Simulation summary

AgZnIrF6 (P-31c), at 300 K by DFT (r2SCAN) => frequency below which phonons contribute 50% of κL in 100 nm grains 43 1/cm, frequency below which phonons contribute 90% of κL in 100 nm grains 148 1/cm